Calculated properties

wurtz-stannite Cu2CdSiS4, +1.5% axial strain in the [010] direction / GW (G0W0@r2SCAN) (remark: doubtful: the differences between the cells may be largely numerical noise or rounding) / calculated band gap: 1.91 eV [measured: unstrained Cu2CdSiS4 (wurtz-stannite, Pmn21): band gap = 2.45 eV (300 K, indirect)]
ZrNb3C4 (#47) / optB88-vdW (remark: doubtful: it includes the strain energy of another functional's geometry) / formation energy: -0.76 eV/atom